Calculated properties

Formula; Functional; Remark; Enthalpy of reaction at 298 K [eV]
reaction MoO2Br2(g) + 5 Si2Cl6(g) + 2 H2(g) → MoSi2(s) + 1/2 SiBr4(g) + 15/2 SiCl4(g) + 2 H2O(g); ωB97M(2) with measured sublimation enthalpies and rev-vdW-DF2's formation energy of the solid; the same calculation in ωB97M-V missed its lab check; -3.96
conversion of one WF₆(g) with 3 CH₃CH₂OH(g) to W(s), releasing 3 CH₃CHO(g) and 6 HF(g); ωB97M(2) with measured sublimation enthalpies; the same calculation in ωB97M-V missed its lab check; 4.43